DFT results

PBEsol ΔSCF on r²SCAN+rVV10 geometries run on low-cristobalite SiO2 (101) facet terminated by single silanols at 4.9/nm², C atom (in C6H18HfN3; bonded to 3 H and N; one of 6 alike) of the adsorbed product of the step O-H* + HfCp(NMe2)3 → O-Hf(NMe2)3* + CpH, coverage 0.61 per nm² (remark: its lab check passed, but had no case like this; the product may have lower forms) finished: C 1s core-level binding energy (CLBE, from the surface's pre-adsorption vacuum level, aligned to one measured peak) = 290.75 eV